Computed values

With r²SCAN+U, we obtain for BaF6KV (P3m1) an average spin moment ms per V site including the moments it induces of 2 μB. Calculations on ordered Mg0.5Zn0.5Al2 (Pmmm) with DFT (r2SCAN) yield a lightness (L*) of 94, an a* value of -1, a CIELAB b* of -1 and a chroma C* of 1. With DFT (r2SCAN), we obtain for Nb2RhV (Ama2) an average atomic basin volume of niobium from Bader analysis of 15.3 Å3, an average atomic basin volume of vanadium from Bader analysis of 11.8 Å3 and an average atomic basin volume of rhodium from Bader analysis of 21.2 Å3. Calculations on Ag5Al2Sr (Immm) with DFT (r2SCAN) yield a lightness (L*) of 92, an a* value of -1, a CIELAB b* of 8 and a chroma C* of 8. Calculations on ThCuPO (P4/nmm) with DFT (r2SCAN) yield a lightness (L*) of 71, an a* value of 0.00, a CIELAB b* of -2 and a chroma C* of 2. With DFT (r2SCAN), we obtain for Cu2O4Y (C2/c) a bulk modulus B of 175 GPa. With DFT (r2SCAN), we obtain for AgAl2GaZn (P2_1/m) a plasma frequency ωp of 7.19 eV, a root-mean-square Fermi velocity of 11.2 ×10⁵ m/s, a resistivity–mean free path product (ρλ) of 11.4 ×10⁻¹⁶ Ω m², an ωp,min of 6.35 eV, a largest intraband plasma frequency of 8.05 eV and a ρ0λ along the best axis of 9.22 ×10⁻¹⁶ Ω m². Calculations on Mg2ZrPt9 (P4/mmm) with DFT (r2SCAN) yield a plasma frequency ωp of 4.62 eV, a root-mean-square Fermi velocity of 4.19 ×10⁵ m/s, a resistivity–mean free path product (ρλ) of 10.6 ×10⁻¹⁶ Ω m², an ωp,min of 3.64 eV, a largest intraband plasma frequency of 5.05 eV and a ρ0λ along the best axis of 8.96 ×10⁻¹⁶ Ω m². With DFT (r2SCAN), we obtain for MnZr2 (C2/m) an average net Bader charge per Zr atom of 0.59 e and an average net Bader charge per Mn atom of -1.17 e. With r²SCAN+rVV10, we obtain for C26H48Cl2P2Pd (P1) an elastic stiffness C11 of 17.0 GPa, an elastic stiffness C12 of 9.7 GPa, an elastic stiffness C13 of 9.0 GPa, an elastic stiffness C22 of 18.2 GPa, an elastic stiffness C23 of 9.6 GPa and an elastic stiffness C33 of 20.6 GPa. Calculations on Ca6Se8Zr (Fm-3m) with r²SCAN+rVV10 yield an elastic stiffness C11 of 106 GPa, an elastic stiffness C12 of 18.5 GPa and an elastic stiffness C44 of 26.3 GPa. With DFT (r2SCAN), we obtain for Rh4Sn3Ge (Pm) a C_abs/V of a small sphere in water (400–700 nm) of 17 μm²/μm³ and a C_abs/V of a small sphere in water (700–1350 nm) of 4.5 μm²/μm³. With DFT (r2SCAN), we obtain for Ca2Pt2Y (P4/mbm) a 4d orbital population per Y atom (occupied states) of 2.1, a band center ε_4d − EF of occupied Y states of -2.10 eV, a 5d orbital population per Pt atom (occupied states) of 9.3 and a band center ε_5d − EF of occupied Pt states of -3.16 eV. Calculations on CdSn2O2BrCl (Cm) with hybrid DFT (HSE06) yield a calculated smallest direct gap of 2.98 eV, a calculated Eg^SOC of 2.82 eV and a calculated smallest direct gap including spin–orbit coupling (SOC) of 2.96 eV. Calculations on Al2Au3Y (Cmmm) with DFT (r2SCAN) yield a ρλ figure of merit along the worst transport axis of 14.4 ×10⁻¹⁶ Ω m². Calculations on Co5Pt (P-62m) with DFT (r2SCAN) yield a DOS at the Fermi level of 0.81 per eV per atom. With DFT (r2SCAN), we obtain for CuAgIn2 (Amm2) a hyperbolic window width of 0.00 eV and an absorptive part ε2 of the interband dielectric function averaged from 800 to 2500 nm of 50. With DFT (r2SCAN), we obtain for Ag2BiS4Y (P2/m) a minimum silver–sulfur bond distance d_min of 2.76 Å, a minimum yttrium–sulfur bond distance d_min of 2.76 Å and a minimum bismuth–sulfur bond distance d_min of 2.81 Å. With r²SCAN+rVV10 shifted to the HSE06 gap, we obtain for C8H11N4NaO8 (P-1) a refractive index in the long-wavelength limit of 1.68, a clamped-ion dielectric permittivity ε(∞) of 2.83, a refractive index at 589 nm of 1.71, a long-wavelength refractive-index anisotropy of 0.308, a birefringence (λ = 589 nm) of 0.340 and an Abbe number (νd) of 30. With DFT (r2SCAN), we obtain for IrTi3 (Immm) a C_abs/V of a small sphere in water (400–700 nm) of 13 μm²/μm³ and a C_abs/V of a small sphere in water (700–1350 nm) of 3.5 μm²/μm³. Calculations on Ge2LiNd (Pnma) with DFT (r2SCAN) yield a C_abs/V of a small sphere in water (400–700 nm) of 11 μm²/μm³ and a C_abs/V of a small sphere in water (700–1350 nm) of 5.0 μm²/μm³. With hybrid DFT (HSE06), we obtain for O10Ru3Sr2 (P-1) a calculated VBM–CBM gap of 1.50 eV. With DFT (r2SCAN), we obtain for Al4InLa2Zn3 (P-4m2) a real part of the dielectric constant at a wavelength of 633 nm of 1.8 and an imaginary part of the dielectric constant at a wavelength of 633 nm of 29. With DFT (r2SCAN), we obtain for Pt4Si3Y2Zn (P-4m2) a minimum platinum–silicon bond distance d_min of 2.33 Å, a minimum platinum–zinc bond distance d_min of 2.49 Å and a minimum yttrium–platinum bond distance d_min of 3.14 Å.